## tungsten sulfide WS2, neutral S monovacancy in a sheet, 36-atom supercell
DFT (PBEsol) results
electron affinity: 4.4 eV

## SnSiO4(010) (space group Cmmm), 6.5 Å thick film
DFT (PBE) results
surface energy: 0.9 J/m2

## W2SSe3 (space group P-3m1), P at the S position, P doping level: 25%
PBE+D3(BJ) results
lattice constant a: 3.251 Å
lattice constant c: 25.08 Å
mean distance from the doped site to its 3 nearest neighbours: 2.412 Å
change in volume per atom: -0.239 %

## CaIrO3 (space group Cmcm)
DFT (PBE) results
formation energy: -1.7 eV/atom

## RuCoAl2 (space group P4/mmm)
DFT (PBE) results
density of states within about 0.2 eV of the Fermi level: 0.555 states/eV per atom
mean Fermi velocity: 3.915 10⁵ m/s

## Zn2SSe(11-20) (space group P3m1), 3.9 Å thick film
HSE06@PBE results
ionization potential: 6.9 eV

## lithium bismuth oxide LiBiO3 (space group R-3c), (11-20) surface, 8.1 Å thick film
DFT (PBEsol) results
mean distance to the nearest neighbour: 1.968 Å
distance between the film's outermost nuclei: 7.305 Å
shortest distance between two atoms: 1.864 Å

## NbMoGe2Si2 (space group Pm)
DFT (PBE) results
lattice constant a: 6.338 Å
lattice constant b: 3.405 Å
lattice constant c: 8.759 Å
β of the conventional cell: 90.07 °